First-principles data

With HSE06, we obtain for cubic RhLiCu4 (F-43m) (remark: without LO-TO splitting) a highest optical phonon frequency at Γ of 361 cm-1.

Calculations on NiSn2 (Fm-3m) with r2SCAN yield a V/N of 20.0 Å³/atom.

With r2SCAN, we obtain for tetragonal CaPb2SnTe4 (P4/mmm) ((001)-plane biaxial strain: +2.4%) (remark: without LO-TO splitting) a highest optical phonon frequency at Γ of 153 cm-1.

Calculations on trigonal GaAlAs2 (P3m1) ((0001)-plane biaxial strain: +1.5%) with r2SCAN yield a lattice constant a of 4.060 Å, a unit-cell edge length c of 6.552 Å, a crystal density of 4.378 g/cc, a mean nearest-neighbour (NN) spacing of 2.470 Å, a shortest Al nearest-neighbour distance of 2.472 Å and a maximum distance from Al to its first-shell neighbors of 2.474 Å.

Calculations on tetragonal AgAl3Bi2Te2 (P-4m2) with r2SCAN yield a formation enthalpy of -0.20 eV atom⁻¹.

Calculations on cubic IrAg7 (Fm-3m) with LDA (remark: without LO-TO splitting) yield a highest optical phonon frequency at Γ of 229 cm-1.

With r2SCAN-L, we obtain for tetragonal Rb2HfCl4Br2 (I4/mmm) a V/N of 30.0 Å³/atom.

Calculations on orthorhombic Cu2In (Cmcm) with PBEsol yield a density of states within about 0.2 eV of the Fermi energy of 0.280 states/eV per atom.

With AM05, we obtain for RbAu5 (P6/mmm) a density of states within about 0.2 eV of the Fermi energy of 0.225 states/eV per atom.

With LDA, we obtain for GaAl3Sb3As (Pmm2) a V/N of 27.0 Å³/atom.

Calculations on monoclinic ScAlO3 (scandium orthoaluminate) (P21/m) with r2SCANh yield a calculated bandgap energy of 6.49 eV.

With r2SCAN, we obtain for Rh2IrCu3 (Amm2) a V/N of 12.9 Å³/atom.

With PBEsol, we obtain for MgSe (R3m) (+1.6% uniaxial strain along [1-100], other dimensions held) a strain energy per atom of 1.388 meV atom⁻¹ and a uniaxial stress (tension positive) of 1.106 GPa.

With HSE06, we obtain for cubic CoSb3 (cobalt triantimonide) (Im-3) (pressure: 1 GPa) a calculated bandgap energy of 0.69 eV. Measurements on CoSb3 (Im-3) find a band gap of 0.04 eV (from Shubnikov-de Haas data, p-type).

With r2SCAN, we obtain for Al3SiCN3 (Pm) a V/N of 10.4 Å³/atom.

Calculations on orthorhombic Pd4Pt2Ge3 (Amm2) with PBEsol (remark: doubtful: the cell and its end members may not have kept one structure) yield an E_mix (ref. Pt2Ge and Pd2Ge, both P-62m) of -29.43 meV atom⁻¹.